gaseous H3PO4⁻, doublet, anion of: phosphoric acid by ωB97X-D3(BJ) (remark: the ion is at best metastable) -> shortest P–O bond length 1.458 Å, longest P–O bond length 1.595 Å, O–H bond length 0.978 Å